Relaxed structures from a DFT study of Pb on W's site in free-standing monolayer 2H-WSe2

They can include metastable forms and reference structures, such as a clean host or a free molecule. Learned potentials proposed many of the starting structures, and made any amorphous part.

A slab (PbSe72W35, charge -1, net moment 3 μB), relaxed in HSE06:
108
Lattice="19.7233 0 0 -9.8616 17.0809 0 0 0 19" pbc="T T F"
Se 6.569 1.896 7.835
Se 9.862 1.899 7.829
Se 13.155 1.896 7.835
Se 0 2.237 7.75
Se 4.928 4.746 7.833
Se 8.217 4.739 7.833
Se 11.507 4.739 7.833
Se 14.795 4.746 7.833
Se -1.663 4.872 7.811
Se 1.663 4.872 7.811
Se -3.293 7.627 7.823
Se 3.293 7.627 7.823
Se 6.574 7.583 7.831
Se 9.862 7.579 7.83
Se 13.149 7.583 7.831
Se 0 7.651 7.823
Se -4.911 10.421 7.821
Se 4.911 10.421 7.821
Se 8.211 10.417 7.836
Se 11.512 10.417 7.836
Se -1.637 10.453 7.823
Se 1.637 10.453 7.823
Se -6.509 13.213 7.818
Se 6.509 13.213 7.819
Se -3.261 13.27 7.829
Se 0 13.286 7.822
Se 3.261 13.27 7.829
Se -8.011 15.971 7.774
Se 8.011 15.971 7.774
Se -4.853 16.097 7.808
Se -1.626 16.128 7.828
Se 1.626 16.128 7.828
Se 4.853 16.097 7.808
Se 3.248 1.882 7.875
Se 16.476 1.882 7.875
Se 9.862 13.258 7.857
Pb 0 0.026 9.508
W 9.862 0.002 9.492
W 4.926 2.849 9.495
W 8.218 2.841 9.493
W 11.505 2.841 9.493
W 14.797 2.849 9.495
W -1.658 3.036 9.497
W 1.658 3.036 9.497
W 6.572 5.689 9.493
W 9.862 5.686 9.492
W 13.151 5.689 9.493
W -3.301 5.752 9.493
W 0 5.778 9.494
W 3.302 5.752 9.493
W -4.93 8.544 9.492
W 4.93 8.544 9.492
W 8.217 8.521 9.493
W 11.506 8.521 9.493
W -1.647 8.573 9.492
W 1.647 8.573 9.492
W -6.534 11.345 9.494
W 6.534 11.345 9.494
W -3.275 11.376 9.492
W 0 11.398 9.492
W 3.275 11.376 9.492
W 9.862 11.36 9.495
W -8.133 14.103 9.498
W 8.133 14.103 9.498
W -4.891 14.209 9.495
W -1.627 14.229 9.492
W 1.627 14.229 9.492
W 4.891 14.209 9.495
W -6.442 17.008 9.498
W 6.442 17.008 9.498
W -3.258 17.068 9.494
W 3.259 17.068 9.494
Se 3.25 1.883 11.118
Se 16.474 1.883 11.119
Se 9.862 13.255 11.139
Se 6.571 1.897 11.153
Se 9.862 1.898 11.156
Se 13.153 1.897 11.153
Se 0 2.245 11.25
Se 4.929 4.748 11.154
Se 8.217 4.739 11.152
Se 11.506 4.739 11.152
Se 14.795 4.748 11.154
Se -1.664 4.876 11.179
Se 1.664 4.876 11.179
Se -3.293 7.629 11.161
Se 3.293 7.628 11.161
Se 6.574 7.583 11.154
Se 9.862 7.578 11.155
Se 13.149 7.583 11.154
Se 0 7.653 11.162
Se -4.909 10.42 11.164
Se 4.909 10.42 11.164
Se 8.21 10.415 11.152
Se 11.514 10.415 11.152
Se -1.637 10.453 11.16
Se 1.637 10.453 11.161
Se -6.506 13.21 11.173
Se 6.506 13.21 11.173
Se -3.259 13.268 11.157
Se 0 13.285 11.162
Se 3.259 13.268 11.157
Se -8.004 15.968 11.228
Se 8.004 15.967 11.228
Se -4.849 16.096 11.183
Se -1.625 16.127 11.158
Se 1.625 16.127 11.158
Se 4.849 16.096 11.183

A slab (PbSe72W35, charge -2), relaxed in r2SCAN+rVV10:
108
Lattice="19.7951 0 0 -9.8975 17.143 0 0 0 19" pbc="T T F"
Se 6.606 1.906 7.84
Se 9.899 1.91 7.836
Se 13.191 1.906 7.84
Se 0 2.182 7.818
Se 4.951 4.773 7.84
Se 8.25 4.765 7.837
Se 11.548 4.765 7.837
Se 14.846 4.772 7.84
Se -1.671 4.88 7.809
Se 1.672 4.877 7.81
Se 6.601 7.622 7.836
Se 9.899 7.621 7.837
Se 13.197 7.621 7.836
Se -3.303 7.654 7.826
Se 0.001 7.666 7.834
Se 3.304 7.653 7.826
Se -4.923 10.46 7.826
Se -1.639 10.485 7.826
Se 1.641 10.485 7.826
Se 4.925 10.46 7.826
Se 8.244 10.475 7.84
Se 11.553 10.474 7.84
Se -6.509 13.26 7.809
Se -3.261 13.315 7.834
Se 0.001 13.326 7.826
Se 3.263 13.315 7.834
Se 6.512 13.261 7.809
Se -8.012 16.056 7.819
Se 8.018 16.06 7.823
Se -4.841 16.157 7.81
Se -1.62 16.183 7.826
Se 1.621 16.182 7.826
Se 4.841 16.156 7.809
Se 3.292 1.904 7.865
Se 16.507 1.903 7.867
Se 9.899 13.348 7.867
Pb 0.008 0.009 9.499
W 4.951 2.861 9.5
W 8.253 2.861 9.5
W 11.544 2.861 9.5
W 14.847 2.861 9.5
W -1.693 3.036 9.5
W 1.698 3.032 9.5
W 6.603 5.721 9.5
W 9.899 5.717 9.5
W 13.195 5.721 9.5
W -3.304 5.777 9.5
W 0.001 5.779 9.5
W 3.306 5.776 9.5
W -4.943 8.577 9.5
W -1.654 8.601 9.5
W 1.656 8.601 9.5
W 4.945 8.577 9.5
W 8.248 8.571 9.5
W 11.55 8.571 9.5
W -6.55 11.397 9.5
W -3.278 11.415 9.5
W 0.001 11.432 9.5
W 3.281 11.415 9.5
W 6.552 11.397 9.5
W 9.899 11.431 9.5
W -8.117 14.162 9.5
W 8.121 14.163 9.5
W -4.896 14.258 9.5
W -1.624 14.281 9.5
W 1.626 14.281 9.5
W 4.897 14.259 9.5
W -6.426 17.102 9.5
W -3.245 17.122 9.5
W 0.001 17.141 9.5
W 3.247 17.122 9.5
W 6.428 17.099 9.5
Se 3.293 1.904 11.135
Se 16.507 1.903 11.133
Se 9.899 13.347 11.133
Se 6.607 1.906 11.16
Se 9.899 1.91 11.164
Se 13.191 1.906 11.16
Se 0 2.181 11.182
Se 4.952 4.773 11.16
Se 8.25 4.765 11.163
Se 11.548 4.765 11.163
Se 14.846 4.772 11.16
Se -1.671 4.88 11.191
Se 1.672 4.877 11.19
Se 6.601 7.622 11.164
Se 9.899 7.621 11.163
Se 13.196 7.621 11.164
Se -3.303 7.654 11.174
Se 0.001 7.666 11.166
Se 3.305 7.653 11.174
Se -4.923 10.46 11.174
Se -1.639 10.485 11.174
Se 1.641 10.485 11.173
Se 4.925 10.46 11.174
Se 8.244 10.474 11.16
Se 11.553 10.474 11.16
Se -6.509 13.259 11.191
Se -3.261 13.315 11.166
Se 0.001 13.326 11.173
Se 3.263 13.315 11.166
Se 6.512 13.261 11.191
Se -8.013 16.056 11.181
Se 8.019 16.06 11.177
Se -4.841 16.157 11.19
Se -1.62 16.182 11.174
Se 1.621 16.182 11.174
Se 4.841 16.156 11.19

A slab (PbSe72W35, charge -2, net moment 2 μB), relaxed in r2SCAN+rVV10:
108
Lattice="19.7951 0 0 -9.8975 17.143 0 0 0 19" pbc="T T F"
Se 6.609 1.903 7.84
Se 9.903 1.906 7.836
Se 13.204 1.9 7.839
Se 0 2.205 7.763
Se 4.954 4.768 7.84
Se 8.254 4.761 7.836
Se 11.554 4.759 7.838
Se 14.855 4.759 7.84
Se -1.664 4.885 7.805
Se 1.67 4.863 7.818
Se 3.306 7.646 7.826
Se 6.603 7.617 7.836
Se 9.902 7.616 7.837
Se 13.199 7.615 7.836
Se -3.302 7.651 7.829
Se 0.004 7.667 7.83
Se -4.925 10.46 7.827
Se -1.641 10.484 7.826
Se 1.641 10.481 7.827
Se 4.928 10.456 7.827
Se 8.246 10.471 7.84
Se 11.554 10.47 7.84
Se -6.521 13.265 7.814
Se -3.266 13.316 7.832
Se -0.002 13.324 7.827
Se 3.258 13.306 7.83
Se 6.515 13.263 7.814
Se 7.983 16.034 7.756
Se -8.025 16.058 7.786
Se 4.837 16.142 7.804
Se -4.859 16.162 7.818
Se -1.626 16.18 7.827
Se 1.621 16.178 7.829
Se 3.296 1.904 7.859
Se 16.545 1.877 7.885
Se 9.897 13.346 7.866
Pb 19.778 0.006 9.5
W 4.955 2.858 9.5
W 8.257 2.858 9.5
W 11.553 2.853 9.5
W 14.858 2.851 9.5
W 1.705 3.006 9.5
W -1.646 3.052 9.5
W 6.606 5.716 9.5
W 9.903 5.712 9.5
W 13.204 5.713 9.5
W -3.303 5.769 9.5
W -0.002 5.782 9.5
W 3.31 5.769 9.5
W -4.945 8.575 9.5
W -1.65 8.599 9.5
W 1.657 8.596 9.5
W 4.947 8.572 9.5
W 8.251 8.567 9.5
W 11.552 8.565 9.5
W -6.554 11.396 9.5
W -3.281 11.415 9.5
W -0.001 11.43 9.5
W 3.281 11.41 9.5
W 6.556 11.393 9.5
W 9.901 11.426 9.5
W -8.13 14.182 9.5
W 8.13 14.165 9.5
W -4.902 14.257 9.5
W -1.628 14.279 9.5
W 1.625 14.274 9.5
W 4.888 14.252 9.5
W 6.43 17.046 9.5
W -6.457 17.111 9.5
W -3.25 17.123 9.5
W -0.002 17.139 9.5
W 3.252 17.12 9.5
Se 3.296 1.904 11.141
Se 16.545 1.877 11.114
Se 9.897 13.346 11.134
Se 6.609 1.903 11.16
Se 9.903 1.906 11.164
Se 13.204 1.9 11.16
Se 0 2.206 11.237
Se 4.954 4.768 11.16
Se 8.254 4.761 11.164
Se 11.554 4.759 11.162
Se 14.855 4.759 11.16
Se -1.664 4.885 11.195
Se 1.67 4.863 11.182
Se 3.306 7.646 11.174
Se 6.603 7.617 11.164
Se 9.902 7.616 11.163
Se 13.199 7.615 11.164
Se -3.302 7.651 11.171
Se 0.004 7.667 11.17
Se -4.925 10.46 11.173
Se -1.641 10.484 11.173
Se 1.641 10.481 11.172
Se 4.928 10.456 11.173
Se 8.246 10.471 11.16
Se 11.554 10.47 11.16
Se -6.521 13.265 11.186
Se -3.266 13.316 11.168
Se -0.002 13.324 11.173
Se 3.258 13.306 11.17
Se 6.515 13.263 11.185
Se 7.983 16.034 11.244
Se -8.025 16.058 11.214
Se 4.837 16.142 11.195
Se -4.859 16.162 11.182
Se -1.626 16.18 11.173
Se 1.621 16.178 11.171

A slab (PbSe72W35, charge -2), relaxed in HSE06:
108
Lattice="19.7233 0 0 -9.8616 17.0809 0 0 0 19" pbc="T T F"
Se 6.584 1.895 7.843
Se 9.862 1.899 7.839
Se 13.14 1.895 7.844
Se -0.004 2.164 7.83
Se 8.219 4.745 7.84
Se 11.504 4.745 7.84
Se 4.933 4.754 7.843
Se 14.79 4.754 7.843
Se -1.667 4.857 7.813
Se 1.665 4.853 7.813
Se -3.291 7.624 7.829
Se 0 7.633 7.837
Se 3.291 7.622 7.829
Se 6.576 7.591 7.839
Se 9.862 7.591 7.84
Se 13.148 7.591 7.839
Se -4.905 10.419 7.829
Se -1.634 10.444 7.83
Se 1.635 10.444 7.83
Se 4.906 10.42 7.83
Se 8.212 10.432 7.844
Se 11.512 10.432 7.844
Se -6.489 13.21 7.814
Se 6.491 13.212 7.814
Se -3.251 13.265 7.838
Se 0.001 13.275 7.83
Se 3.252 13.265 7.838
Se -7.984 15.995 7.826
Se 7.992 16.003 7.834
Se -4.825 16.096 7.814
Se -1.615 16.12 7.83
Se 1.615 16.12 7.83
Se 4.824 16.096 7.814
Se 3.285 1.896 7.867
Se 16.439 1.896 7.87
Se 9.863 13.289 7.869
Pb 0.014 0.001 9.5
W 4.935 2.849 9.5
W 8.224 2.848 9.5
W 11.5 2.848 9.5
W 14.788 2.85 9.5
W -1.695 3.02 9.5
W 1.696 3.014 9.5
W 6.578 5.698 9.5
W 9.861 5.694 9.5
W 13.145 5.698 9.5
W -3.294 5.754 9.5
W -0.001 5.752 9.5
W 3.293 5.752 9.5
W -4.926 8.543 9.5
W 4.926 8.543 9.5
W 8.217 8.535 9.5
W 11.507 8.535 9.5
W -1.648 8.566 9.5
W 1.649 8.565 9.5
W -6.525 11.352 9.5
W -3.267 11.37 9.5
W 0.001 11.387 9.5
W 3.268 11.371 9.5
W 6.527 11.353 9.5
W 9.862 11.382 9.5
W -8.095 14.103 9.501
W 8.098 14.106 9.501
W -4.88 14.205 9.5
W -1.619 14.226 9.5
W 1.62 14.226 9.5
W 4.881 14.205 9.5
W -6.401 17.042 9.5
W 6.402 17.039 9.5
W -3.233 17.056 9.5
W 0 17.076 9.5
W 3.233 17.057 9.5
Se 3.285 1.897 11.132
Se 16.44 1.896 11.131
Se 9.862 13.289 11.132
Se 6.584 1.896 11.156
Se 9.862 1.899 11.16
Se 13.14 1.896 11.157
Se -0.004 2.165 11.171
Se 8.219 4.745 11.16
Se 11.504 4.746 11.16
Se 4.933 4.754 11.156
Se 14.79 4.754 11.156
Se -1.667 4.858 11.187
Se 1.665 4.853 11.186
Se -3.291 7.624 11.17
Se 0 7.633 11.162
Se 3.291 7.622 11.17
Se 6.575 7.591 11.16
Se 9.862 7.59 11.16
Se 13.148 7.591 11.16
Se -4.905 10.419 11.17
Se -1.634 10.444 11.17
Se 1.635 10.443 11.17
Se 4.906 10.419 11.17
Se 8.212 10.432 11.157
Se 11.512 10.431 11.156
Se -6.488 13.209 11.187
Se 6.491 13.212 11.187
Se -3.251 13.264 11.162
Se 0.001 13.274 11.17
Se 3.252 13.265 11.162
Se -7.984 15.995 11.175
Se 7.992 16.003 11.167
Se -4.824 16.096 11.187
Se -1.615 16.12 11.17
Se 1.614 16.12 11.17
Se 4.824 16.096 11.187

A slab (PbSe72W35, charge -2, net moment 2 μB), relaxed in HSE06:
108
Lattice="19.7233 0 0 -9.8616 17.0809 0 0 0 19" pbc="T T F"
Se 6.585 1.897 7.843
Se 9.867 1.899 7.839
Se 13.156 1.892 7.842
Se 0.009 2.21 7.762
Se 8.223 4.744 7.839
Se 11.511 4.741 7.841
Se 14.8 4.741 7.842
Se 4.935 4.755 7.843
Se -1.658 4.867 7.808
Se 1.665 4.851 7.823
Se -3.292 7.623 7.833
Se 0.001 7.641 7.832
Se 3.291 7.622 7.829
Se 6.577 7.59 7.84
Se 9.864 7.587 7.839
Se 13.15 7.586 7.839
Se -4.912 10.424 7.83
Se -1.64 10.447 7.83
Se 1.631 10.445 7.831
Se 4.905 10.418 7.829
Se 8.212 10.43 7.843
Se 11.511 10.429 7.843
Se -6.507 13.222 7.818
Se 6.49 13.212 7.821
Se -3.262 13.27 7.837
Se -0.007 13.277 7.83
Se 3.244 13.259 7.832
Se -8.004 16.005 7.791
Se 7.953 15.966 7.762
Se -4.847 16.106 7.82
Se -1.623 16.122 7.83
Se 1.613 16.12 7.833
Se 4.819 16.083 7.808
Se 3.288 1.902 7.863
Se 16.488 1.868 7.891
Se 9.859 13.286 7.866
Pb 19.707 0.012 9.501
W 8.228 2.849 9.5
W 11.511 2.842 9.5
W 14.802 2.841 9.5
W 4.939 2.852 9.5
W -1.637 3.041 9.5
W 1.702 3.001 9.5
W -3.294 5.746 9.5
W 6.582 5.696 9.5
W 9.866 5.691 9.5
W 13.155 5.691 9.5
W -0.004 5.766 9.5
W 3.298 5.754 9.5
W -4.929 8.545 9.5
W 4.926 8.542 9.5
W 8.219 8.533 9.5
W 11.509 8.53 9.5
W -1.646 8.569 9.5
W 1.648 8.566 9.5
W 6.527 11.347 9.5
W -6.534 11.356 9.5
W -3.274 11.375 9.5
W -0.006 11.39 9.5
W 3.266 11.37 9.5
W 9.862 11.378 9.5
W -8.117 14.126 9.5
W 8.107 14.106 9.5
W -4.892 14.21 9.5
W -1.627 14.228 9.5
W 1.617 14.222 9.5
W 4.866 14.2 9.5
W 6.409 16.979 9.5
W -6.436 17.054 9.5
W -3.242 17.061 9.5
W -0.004 17.077 9.5
W 3.239 17.06 9.5
Se 3.288 1.902 11.136
Se 16.488 1.868 11.109
Se 9.859 13.286 11.133
Se 6.585 1.897 11.156
Se 9.867 1.899 11.16
Se 13.156 1.892 11.157
Se 0.009 2.21 11.238
Se 8.223 4.744 11.16
Se 11.511 4.741 11.158
Se 14.8 4.741 11.157
Se 4.935 4.755 11.156
Se -1.658 4.867 11.191
Se 1.665 4.851 11.177
Se -3.292 7.623 11.166
Se 0.001 7.641 11.167
Se 3.291 7.622 11.17
Se 6.577 7.59 11.159
Se 9.864 7.587 11.16
Se 13.15 7.586 11.16
Se -4.911 10.424 11.169
Se -1.64 10.447 11.169
Se 1.631 10.445 11.168
Se 4.905 10.418 11.17
Se 8.212 10.429 11.156
Se 11.511 10.429 11.156
Se -6.507 13.221 11.181
Se 6.49 13.212 11.178
Se -3.262 13.27 11.162
Se -0.007 13.277 11.169
Se 3.244 13.259 11.167
Se -8.004 16.004 11.209
Se 7.953 15.966 11.238
Se -4.847 16.106 11.179
Se -1.623 16.122 11.169
Se 1.613 16.12 11.166
Se 4.819 16.083 11.191

A slab (PbSe72W35, charge +1, net moment 1 μB), relaxed in rev-vdW-DF2:
108
Lattice="19.8263 0 0 -9.9132 17.1701 0 0 0 19" pbc="T T F"
Se 3.299 1.901 7.845
Se 6.618 1.912 7.82
Se 9.913 1.915 7.811
Se 13.208 1.912 7.82
Se 16.527 1.902 7.845
Se -0.002 2.192 7.807
Se 4.964 4.78 7.818
Se 8.264 4.771 7.819
Se 11.562 4.771 7.819
Se 14.862 4.78 7.818
Se -1.68 4.893 7.788
Se 1.679 4.892 7.788
Se 6.613 7.628 7.813
Se 9.913 7.628 7.819
Se 13.213 7.628 7.813
Se -3.312 7.663 7.81
Se 0 7.677 7.816
Se 3.312 7.662 7.81
Se -4.933 10.467 7.811
Se -1.642 10.499 7.807
Se 1.643 10.499 7.807
Se 4.934 10.468 7.811
Se 8.259 10.484 7.821
Se 11.567 10.483 7.821
Se -6.505 13.261 7.778
Se -3.264 13.333 7.819
Se 0 13.347 7.807
Se 3.265 13.334 7.819
Se 6.506 13.263 7.778
Se -8.008 16.059 7.801
Se 8.01 16.062 7.802
Se -4.842 16.176 7.785
Se -1.623 16.212 7.811
Se 1.623 16.212 7.811
Se 4.842 16.176 7.785
Se 9.913 13.381 7.858
Pb 0.003 0.001 9.499
W 9.913 0.01 9.5
W 4.964 2.87 9.5
W 8.269 2.862 9.501
W 11.557 2.862 9.5
W 14.862 2.871 9.5
W -1.697 3.047 9.5
W 1.697 3.046 9.5
W 6.613 5.729 9.501
W 9.913 5.724 9.501
W 13.213 5.729 9.5
W -3.32 5.775 9.5
W 0 5.781 9.5
W 3.319 5.774 9.5
W -1.658 8.611 9.5
W 1.659 8.611 9.5
W 4.961 8.58 9.5
W 8.258 8.579 9.501
W 11.569 8.578 9.5
W 14.865 8.58 9.5
W -6.572 11.41 9.5
W -3.285 11.427 9.5
W 0 11.45 9.5
W 3.286 11.428 9.5
W 6.573 11.411 9.5
W 9.913 11.442 9.5
W -8.09 14.17 9.5
W 8.092 14.171 9.5
W -4.912 14.278 9.5
W -1.626 14.305 9.5
W 1.626 14.305 9.5
W 4.913 14.279 9.5
W -6.42 17.123 9.5
W 6.42 17.123 9.499
W -3.26 17.158 9.5
W 3.26 17.159 9.5
Se 9.913 13.382 11.142
Se 3.299 1.901 11.154
Se 6.618 1.912 11.18
Se 9.913 1.915 11.19
Se 13.208 1.912 11.18
Se 16.527 1.901 11.154
Se -0.002 2.192 11.192
Se 4.964 4.78 11.182
Se 8.264 4.771 11.183
Se 11.562 4.771 11.183
Se 14.862 4.78 11.182
Se -1.68 4.893 11.212
Se 1.679 4.892 11.211
Se 6.613 7.628 11.188
Se 9.913 7.628 11.183
Se 13.213 7.628 11.188
Se -3.312 7.663 11.191
Se 0 7.677 11.184
Se 3.312 7.662 11.191
Se -4.933 10.467 11.19
Se -1.642 10.499 11.193
Se 1.643 10.499 11.193
Se 4.934 10.468 11.19
Se 8.259 10.484 11.18
Se 11.567 10.484 11.18
Se -6.505 13.262 11.222
Se -3.264 13.333 11.182
Se 0 13.347 11.194
Se 3.265 13.334 11.182
Se 6.506 13.263 11.222
Se -8.009 16.059 11.198
Se 8.011 16.062 11.197
Se -4.842 16.176 11.215
Se -1.623 16.212 11.189
Se 1.623 16.212 11.189
Se 4.842 16.177 11.215

A slab (PbSe72W35, net moment 2 μB), relaxed in rev-vdW-DF2:
108
Lattice="19.8263 0 0 -9.9132 17.1701 0 0 0 19" pbc="T T F"
Se 6.619 1.91 7.821
Se 9.913 1.914 7.815
Se 13.208 1.91 7.821
Se 0 2.198 7.801
Se 4.963 4.777 7.821
Se 8.264 4.772 7.819
Se 11.563 4.772 7.819
Se 14.864 4.777 7.821
Se -1.678 4.893 7.789
Se 1.679 4.894 7.788
Se 6.613 7.629 7.815
Se 9.914 7.629 7.819
Se 13.214 7.63 7.816
Se -3.312 7.663 7.81
Se 0 7.677 7.818
Se 3.313 7.663 7.81
Se -4.933 10.471 7.81
Se -1.643 10.498 7.808
Se 1.643 10.498 7.808
Se 4.933 10.47 7.81
Se 8.258 10.485 7.821
Se 11.569 10.485 7.821
Se -6.513 13.271 7.787
Se -3.264 13.332 7.817
Se 0 13.344 7.808
Se 3.264 13.332 7.817
Se 6.513 13.27 7.788
Se -8.008 16.071 7.8
Se 8.007 16.07 7.801
Se -4.833 16.177 7.788
Se -1.619 16.208 7.809
Se 1.62 16.208 7.809
Se 4.834 16.177 7.787
Se 3.294 1.902 7.852
Se 16.533 1.901 7.852
Se 9.913 13.368 7.852
Pb -0.001 -0.002 9.498
W 9.913 0.003 9.5
W 4.964 2.866 9.5
W 8.268 2.864 9.5
W 11.559 2.864 9.5
W 14.862 2.866 9.5
W -1.693 3.05 9.5
W 1.693 3.05 9.5
W 6.613 5.729 9.5
W 9.913 5.724 9.5
W 13.214 5.729 9.501
W -3.318 5.777 9.501
W 0 5.782 9.501
W 3.318 5.778 9.5
W -1.659 8.611 9.5
W 1.659 8.611 9.5
W 4.959 8.584 9.5
W 8.259 8.58 9.5
W 11.568 8.58 9.5
W 14.868 8.584 9.5
W -6.569 11.409 9.5
W -3.285 11.429 9.5
W 0 11.447 9.5
W 3.286 11.429 9.5
W 6.569 11.409 9.5
W 9.913 11.439 9.5
W -8.116 14.179 9.499
W 8.116 14.179 9.5
W -4.904 14.28 9.5
W -1.626 14.303 9.5
W 1.626 14.302 9.499
W 4.904 14.279 9.5
W -6.423 17.111 9.499
W 6.423 17.11 9.5
W -3.249 17.155 9.5
W 3.249 17.155 9.5
Se 3.294 1.901 11.147
Se 16.533 1.9 11.148
Se 9.913 13.368 11.148
Se 6.619 1.91 11.179
Se 9.913 1.913 11.185
Se 13.208 1.91 11.179
Se 0 2.197 11.198
Se 4.963 4.777 11.179
Se 8.264 4.771 11.181
Se 11.563 4.772 11.182
Se 14.864 4.777 11.18
Se -1.678 4.893 11.213
Se 1.679 4.893 11.212
Se 6.613 7.63 11.185
Se 9.913 7.629 11.181
Se 13.214 7.63 11.185
Se -3.312 7.663 11.191
Se 0 7.677 11.183
Se 3.313 7.663 11.191
Se -4.933 10.471 11.19
Se -1.643 10.499 11.192
Se 1.643 10.498 11.192
Se 4.933 10.471 11.19
Se 8.258 10.485 11.179
Se 11.569 10.485 11.179
Se -6.513 13.272 11.212
Se -3.264 13.333 11.182
Se 0 13.344 11.191
Se 3.264 13.332 11.182
Se 6.513 13.271 11.212
Se -8.008 16.071 11.197
Se 8.008 16.07 11.198
Se -4.834 16.177 11.212
Se -1.62 16.208 11.19
Se 1.62 16.208 11.19
Se 4.834 16.177 11.212

A slab (PbSe72W35, charge -1, net moment 1 μB), relaxed in rev-vdW-DF2:
108
Lattice="19.8263 0 0 -9.9132 17.1701 0 0 0 19" pbc="T T F"
Se 3.312 1.914 7.837
Se 6.622 1.908 7.822
Se 9.915 1.911 7.818
Se 13.215 1.907 7.823
Se -0.007 2.196 7.799
Se 4.964 4.78 7.823
Se 8.265 4.771 7.819
Se 11.567 4.77 7.821
Se 14.87 4.774 7.822
Se -1.678 4.903 7.785
Se 1.676 4.876 7.8
Se 6.613 7.63 7.818
Se 9.915 7.63 7.82
Se 13.216 7.63 7.818
Se -3.31 7.667 7.81
Se 0.003 7.678 7.817
Se 3.31 7.66 7.808
Se -4.93 10.473 7.809
Se -1.643 10.501 7.809
Se 1.643 10.498 7.81
Se 4.933 10.469 7.81
Se 8.259 10.487 7.823
Se 11.571 10.486 7.822
Se -6.516 13.27 7.79
Se -3.267 13.336 7.817
Se -0.002 13.345 7.81
Se 3.262 13.329 7.817
Se 6.512 13.272 7.789
Se -8.026 16.073 7.804
Se 7.999 16.066 7.797
Se -4.854 16.186 7.8
Se -1.626 16.207 7.808
Se 1.618 16.206 7.811
Se 4.83 16.17 7.783
Se 16.55 1.891 7.864
Se 9.911 13.372 7.855
Pb 0.005 0.008 9.502
W 9.909 -0.002 9.5
W 4.967 2.867 9.5
W 8.27 2.865 9.5
W 11.564 2.861 9.5
W 14.872 2.862 9.5
W 1.716 3.014 9.5
W -1.669 3.066 9.5
W 6.616 5.728 9.5
W 9.915 5.723 9.5
W 13.218 5.726 9.5
W -3.315 5.784 9.5
W -0.006 5.787 9.5
W 3.317 5.781 9.5
W -4.955 8.588 9.5
W -1.656 8.613 9.5
W 1.661 8.61 9.5
W 4.954 8.583 9.5
W 8.26 8.581 9.5
W 11.568 8.581 9.5
W -6.564 11.407 9.5
W -3.285 11.432 9.5
W 0 11.448 9.501
W 3.285 11.427 9.5
W 6.566 11.409 9.5
W 9.915 11.443 9.5
W -8.115 14.192 9.5
W 8.116 14.176 9.5
W -4.908 14.275 9.5
W -1.629 14.303 9.5
W 1.625 14.3 9.5
W 4.899 14.277 9.5
W -6.451 17.148 9.5
W 6.415 17.089 9.5
W -3.25 17.152 9.5
W 3.25 17.15 9.5
Se 16.551 1.89 11.135
Se 9.911 13.372 11.144
Se 3.312 1.914 11.163
Se 6.622 1.908 11.178
Se 9.915 1.911 11.182
Se 13.216 1.907 11.177
Se -0.007 2.198 11.202
Se 4.964 4.78 11.177
Se 8.265 4.771 11.181
Se 11.567 4.77 11.179
Se 14.87 4.774 11.178
Se -1.678 4.903 11.215
Se 1.676 4.876 11.2
Se 6.613 7.63 11.182
Se 9.915 7.63 11.18
Se 13.216 7.63 11.182
Se -3.31 7.667 11.19
Se 0.003 7.678 11.183
Se 3.31 7.66 11.192
Se -4.931 10.473 11.191
Se -1.643 10.5 11.192
Se 1.643 10.498 11.191
Se 4.933 10.469 11.19
Se 8.259 10.487 11.177
Se 11.571 10.486 11.178
Se -6.516 13.27 11.21
Se -3.267 13.336 11.183
Se -0.002 13.345 11.191
Se 3.262 13.329 11.183
Se 6.512 13.272 11.211
Se -8.025 16.073 11.197
Se 7.998 16.065 11.204
Se -4.854 16.186 11.2
Se -1.626 16.207 11.192
Se 1.618 16.207 11.189
Se 4.83 16.17 11.217
